DFT results

r2SCAN gives an ordered alloy formed by replacing 1 out of every 32 Si atoms with Ge in Si [No. 227] (neutral Si31Ge supercell, space group I-43m, uniaxial tension along [111], all other stress components relaxed) a relative change in volume ΔV/V0 under 15% tensile strain of 11.6 %, a relative change in volume ΔV/V0 under 17.5% tensile strain of 13.8 %, a relative change in volume ΔV/V0 under 20% tensile strain of 16.0 % and a relative change in volume ΔV/V0 under 22.5% tensile strain of 18.4 %.
r2SCAN predicts that Al2 O3 [No. 167] (α-Al2O3 structure type, subjected to tensile hydrostatic stress) (remark: past the first instability in r2SCAN) has a volumetric strain at 10% mean normal strain of 33.1 %, a volumetric strain at 11% mean normal strain of 36.8 %, a volumetric strain at 12% mean normal strain of 40.5 %, a volumetric strain at 13% mean normal strain of 44.3 % and a volumetric strain at 14% mean normal strain of 48.2 %.
r2SCAN gives Rh [No. 225] (compressed along the [111] axis, cell otherwise free to relax) (remark: run without spin, though a magnetic state lies lower at the highest stress; past the first instability in r2SCAN) a (V − V0)/V0 at 12% strain in compression of -3.7 %, a (V − V0)/V0 at 14% strain in compression of -3.2 %, a (V − V0)/V0 at 15% strain in compression of -2.3 %, a (V − V0)/V0 at 15.5% strain in compression of -2.0 %, a (V − V0)/V0 at 16% strain in compression of -1.5 % and a (V − V0)/V0 at 16.5% strain in compression of -1.0 %.
r2SCAN gives Ta [Im-3m] (in tension along [221], other stresses relaxed) a relative change in volume ΔV/V0 under 1% tensile strain of 0.3 %, a relative change in volume ΔV/V0 under 2.5% tensile strain of 0.8 %, a relative change in volume ΔV/V0 under 5% tensile strain of 1.7 %, a relative change in volume ΔV/V0 under 7.5% tensile strain of 2.4 %, a relative change in volume ΔV/V0 under 10% tensile strain of 3.0 % and a relative change in volume ΔV/V0 under 12.5% tensile strain of 3.8 %.
r2SCAN gives Al2 Au1 [No. 225] (cubic fluorite, shear plane (001), shear direction [100], all other σij = 0) a change in volume when sheared to 1.4% strain of 0.0 %, a change in volume when sheared to 3.5% strain of 0.0 %, a change in volume when sheared to 7% strain of -0.1 %, a change in volume when sheared to 10.5% strain of -0.4 % and a change in volume when sheared to 14% strain of -0.7 %.
r2SCAN predicts that Hf1 O2 [No. 14] (baddeleyite, a < b < c, β = 100°, uniaxial tensile stress along [010]) has a relative change in volume ΔV/V0 under 10.9% tensile strain of 3.6 %, a relative change in volume ΔV/V0 under 11.2% tensile strain of 4.0 % and a relative change in volume ΔV/V0 under 11.6% tensile strain of 4.4 %.
r2SCAN predicts that Al2 Pt1 [No. 225] (fluorite lattice, pulled along [100], free to deform laterally and in shear) (remark: past the first instability in r2SCAN) has a relative change in volume ΔV/V0 under 40% tensile strain of 11.4 %, a relative change in volume ΔV/V0 under 42.5% tensile strain of 12.6 %, a relative change in volume ΔV/V0 under 45% tensile strain of 13.8 %, a relative change in volume ΔV/V0 under 47.5% tensile strain of 15.1 %, a relative change in volume ΔV/V0 under 50% tensile strain of 16.3 % and a relative change in volume ΔV/V0 under 52.5% tensile strain of 17.6 %.
r2SCAN predicts that TiN [Fm-3m] (in biaxial tension in (100), equal strains in the plane, free along its normal) (remark: past the first instability in r2SCAN) has a dilatation (V − V0)/V0 at ε_biaxial = 18% of 31.1 % and a dilatation (V − V0)/V0 at ε_biaxial = 20% of 35.0 %.
r2SCAN predicts that TaN [P-6m2] (WC-type structure, under a constant hydrostatic pressure of 8 GPa, in tension along [2-1-10], other stresses relaxed, stress and strain counted from the hydrostatic state) has a relative change in volume ΔV/V0 under 27.5% tensile strain of 10.9 %.
r2SCAN gives Si2 Ti1 [No. 70] (C54, lattice parameters b < a < c, under purely uniaxial tensile stress in the [001] direction) (remark: past the first instability in r2SCAN) a relative change in volume ΔV/V0 under 25% tensile strain of 17.2 %.
r2SCAN gives an ordered alloy formed by replacing 1 out of every 8 Al atoms with Mn in Al1 N1 [No. 186] (wurtzite phase, neutral Al7MnN8 cell with P3m1 symmetry, under uniaxial tensile stress in the [0001] direction) a relative change in volume ΔV/V0 under 1% tensile strain of 0.5 %, a relative change in volume ΔV/V0 under 2.5% tensile strain of 1.4 %, a relative change in volume ΔV/V0 under 5% tensile strain of 2.5 %, a relative change in volume ΔV/V0 under 7.5% tensile strain of 4.1 %, a relative change in volume ΔV/V0 under 10% tensile strain of 6.1 % and a relative change in volume ΔV/V0 under 12.5% tensile strain of 8.1 %.
r2SCAN gives GaN [P63mc] (wurtzite structure, in compression along [2-1-10], other stresses relaxed) (remark: past the first instability in r2SCAN) a (V − V0)/V0 at 26.8% strain in compression of -17.2 % and a (V − V0)/V0 at 27.4% strain in compression of -17.0 %.
r2SCAN gives Nb [No. 229] (tensile loading in the [100] direction, uniaxial stress state) a relative change in volume ΔV/V0 under 1% tensile strain of 0.3 %, a relative change in volume ΔV/V0 under 2.5% tensile strain of 0.8 % and a relative change in volume ΔV/V0 under 5% tensile strain of 1.7 %.
r2SCAN gives SiC [P63mc] (4H polytype, in tension along [0001], other stresses relaxed) a relative change in volume ΔV/V0 under 1% tensile strain of 0.8 %, a relative change in volume ΔV/V0 under 2.5% tensile strain of 2.1 %, a relative change in volume ΔV/V0 under 5% tensile strain of 4.5 %, a relative change in volume ΔV/V0 under 7.5% tensile strain of 6.7 %, a relative change in volume ΔV/V0 under 10% tensile strain of 9.1 % and a relative change in volume ΔV/V0 under 12.5% tensile strain of 11.6 %.
r2SCAN predicts that As1 Ga1 [No. 216] (relaxed [100] tensile loading at a fixed hydrostatic pressure of −2 GPa, stress and strain measured from equilibrium at that pressure) has a relative change in volume ΔV/V0 under 30% tensile strain of 19.9 %, a relative change in volume ΔV/V0 under 32.5% tensile strain of 21.6 %, a relative change in volume ΔV/V0 under 35% tensile strain of 22.8 % and a relative change in volume ΔV/V0 under 37.5% tensile strain of 22.8 %.
r2SCAN gives Mo [Im-3m] (in uniaxial strain normal to (111), lateral lattice held) (remark: past the first instability in r2SCAN) a relative change in volume ΔV/V0 under 15% tensile strain of 15.0 %, a relative change in volume ΔV/V0 under 18% tensile strain of 18.0 %, a relative change in volume ΔV/V0 under 21% tensile strain of 21.0 %, a relative change in volume ΔV/V0 under 24% tensile strain of 24.0 %, a relative change in volume ΔV/V0 under 27% tensile strain of 27.0 % and a relative change in volume ΔV/V0 under 30% tensile strain of 30.0 %.
r2SCAN predicts that W [No. 229] (tensile loading in the [111] direction, uniaxial stress state) has a relative change in volume ΔV/V0 under 1% tensile strain of 0.4 %, a relative change in volume ΔV/V0 under 2.5% tensile strain of 1.0 %, a relative change in volume ΔV/V0 under 5% tensile strain of 2.0 %, a relative change in volume ΔV/V0 under 7.5% tensile strain of 3.0 %, a relative change in volume ΔV/V0 under 10% tensile strain of 4.0 % and a relative change in volume ΔV/V0 under 12.5% tensile strain of 5.1 %.
r2SCAN gives As1 In1 [No. 216] (tensile loading in the [110] direction, uniaxial stress state) a relative change in volume ΔV/V0 under 1% tensile strain of 0.4 %, a relative change in volume ΔV/V0 under 2.5% tensile strain of 1.0 %, a relative change in volume ΔV/V0 under 5% tensile strain of 2.0 %, a relative change in volume ΔV/V0 under 7.5% tensile strain of 2.9 %, a relative change in volume ΔV/V0 under 10% tensile strain of 3.7 % and a relative change in volume ΔV/V0 under 12.5% tensile strain of 4.3 %.
PBEsol predicts that Co [No. 194] (relaxed [2-1-10] tensile loading at a fixed hydrostatic pressure of −2 GPa, stress and strain measured from equilibrium at that pressure) has a relative change in volume ΔV/V0 under 1% tensile strain of 0.4 %, a relative change in volume ΔV/V0 under 2.5% tensile strain of 1.0 %, a relative change in volume ΔV/V0 under 5% tensile strain of 1.9 %, a relative change in volume ΔV/V0 under 6.2% tensile strain of 2.3 %, a relative change in volume ΔV/V0 under 7.5% tensile strain of 2.6 % and a relative change in volume ΔV/V0 under 8.4% tensile strain of 2.7 %.
r2SCAN predicts that Al [No. 225] ((111)[11-2] shear superimposed on a constant hydrostatic tensile stress of 2 GPa, other stress components relaxed, stress and strain relative to the hydrostatic state) (remark: past the first instability in r2SCAN) has a change in volume when sheared to 17.5% strain of 1.7 %, a change in volume when sheared to 19.2% strain of 1.9 %, a change in volume when sheared to 21% strain of 2.1 % and a change in volume when sheared to 24.5% strain of 2.5 %.
r2SCAN predicts that RuAl [Pm-3m] (in shear on (110) along [1-10], other stresses relaxed) has a change in volume when sheared to 1.4% strain of 0.0 %, a change in volume when sheared to 3.5% strain of 0.0 %, a change in volume when sheared to 7% strain of 0.2 %, a change in volume when sheared to 10.5% strain of 0.4 %, a change in volume when sheared to 14% strain of 0.8 % and a change in volume when sheared to 17.5% strain of 1.2 %.
r2SCAN predicts that Mg1 O1 [No. 225] (tensile loading in the [110] direction, uniaxial stress state) (remark: past the first instability in r2SCAN) has a relative change in volume ΔV/V0 under 32.5% tensile strain of 27.0 %.
r2SCAN predicts that Si2 W1 [No. 139] (C11b lattice, shear plane (110), shear direction [1-11], 8 GPa isotropic pressure maintained, all other σij relaxed, σ and ε taken from the pressurized state) has a change in volume when sheared to 1.4% strain of 0.0 %, a change in volume when sheared to 3.5% strain of 0.1 %, a change in volume when sheared to 7% strain of 0.3 %, a change in volume when sheared to 10.5% strain of 0.6 %, a change in volume when sheared to 14% strain of 1.1 % and a change in volume when sheared to 17.5% strain of 1.7 %.
r2SCAN predicts that O2 Si1 [No. 152] (alpha-quartz, compressed in the [2-1-10] direction with the remaining stresses relaxed to zero) has a (V − V0)/V0 at 0.8% strain in compression of -0.6 %, a (V − V0)/V0 at 2% strain in compression of -1.5 %, a (V − V0)/V0 at 4% strain in compression of -2.9 %, a (V − V0)/V0 at 6% strain in compression of -4.4 %, a (V − V0)/V0 at 8% strain in compression of -6.0 % and a (V − V0)/V0 at 10% strain in compression of -7.5 %.
r2SCAN predicts that Co1 Si2 [No. 225] (cubic fluorite, shear plane (001), shear direction [100], all other σij = 0) has a change in volume when sheared to 1.4% strain of 0.0 %, a change in volume when sheared to 3.5% strain of 0.0 % and a change in volume when sheared to 7% strain of 0.1 %.
r2SCAN gives Pd2Al3 [P-3m1] (D513 structure, in tension along [0001], other stresses relaxed) a relative change in volume ΔV/V0 under 15% tensile strain of 6.2 %, a relative change in volume ΔV/V0 under 17.5% tensile strain of 6.9 %, a relative change in volume ΔV/V0 under 20% tensile strain of 7.7 % and a relative change in volume ΔV/V0 under 22.5% tensile strain of 8.4 %.
r2SCAN gives Cu [Fm-3m] (in shear on (110) along [001], other stresses relaxed) a change in volume when sheared to 1.4% strain of 0.0 %, a change in volume when sheared to 3.5% strain of 0.1 %, a change in volume when sheared to 7% strain of 0.4 %, a change in volume when sheared to 10.5% strain of 1.0 %, a change in volume when sheared to 14% strain of 1.7 % and a change in volume when sheared to 17.5% strain of 2.6 %.
r2SCAN gives Ir [No. 225] (constant hydrostatic P = 8 GPa, tension ∥ [100], other σij relaxed, σ and ε referenced to the state under P alone) (remark: past the first instability in r2SCAN) a relative change in volume ΔV/V0 under 12.5% tensile strain of 6.1 %, a relative change in volume ΔV/V0 under 15% tensile strain of 7.3 %, a relative change in volume ΔV/V0 under 17.5% tensile strain of 8.4 %, a relative change in volume ΔV/V0 under 20% tensile strain of 9.7 %, a relative change in volume ΔV/V0 under 22.5% tensile strain of 10.9 % and a relative change in volume ΔV/V0 under 25% tensile strain of 12.2 %.